First-principles data

SnGe7B24 in Cm was studied in HSE, where its net spin moment equals 0.00 μB/atom.

tetragonal rubidium mercury zinc fluoride RbHgZnF$_6$ in P4$_2$/mmc was studied in r²SCAN, where its formation energy from the elements equals -2.10 eV atom⁻¹.

A (114) slab of tetragonal potassium vanadium chloride KVCl$_6$ in I$\bar{4}$ was studied in r2SCAN+rVV10 (remark: perhaps lowered by a distortion), where its specific surface energy equals 0.19 J m-2.

Within Boltzmann equation in r2SCAN, with Al's mass set to 69.7, Mg2AlSbN4 in I-4 (temperature: 300, mass of: Al, mass: 69.7) is found to have a κ$_l$,avg (300 K, BTE, r2SCAN, mass of one element modified) of 54.43 W/mK, a largest eigenvalue of κ$_{lat}$ (r2SCAN, phonon BTE, T = 300 K, one element's mass altered) of 56.79 W/mK, a minimum over directions of the lattice thermal conductivity κ$_l$ at 300 K from r2SCAN Boltzmann transport with mass substitution on one element of 53.26 W/mK, a r2SCAN-BTE phonon thermal conductivity anisotropy factor (highest/lowest direction) at 300 K after changing the atomic mass of one element of 1.07, an isotopically pure average lattice thermal conductivity at 300 K (r2SCAN, BTE, one element's mass changed) of 56.02 W/mK and an average phonon linewidth-to-frequency ratio at 300 K from the r2SCAN Boltzmann transport equation with the mass of one element modified of 0.39 %.